With r2SCAN shifted to the HSE06 gap, we obtain for AgLiSe (Pmn2₁, orthorhombic) an index of refraction along a at a wavelength of 589 nm of 2.64, a refractive index n along [010] at λ = 589 nm of 2.72 and a refractive index nc at 589 nm of 2.52. Calculations on Zn₁₂Ti (I4/mmm, tetragonal) with DFT-r2SCAN yield a number of electrons in occupied 3d states per Ti atom of 3.3, an occupied Ti 3d band centre relative to EF of -1.27 eV, a number of electrons in occupied 3d states per Zn atom of 10 and an occupied Zn 3d band centre relative to EF of -8.03 eV.